{"formula": "RuPt3", "sg": "#139", "xc": "r2SCAN+D3(BJ)-ATM", "volume [Å^3/atom]": 15}
{"formula": "Mg2Si2P3Bi", "sg": "C2", "xc": "PET-OMat-S (machine-learned potential)", "volume [Å^3/atom]": 24}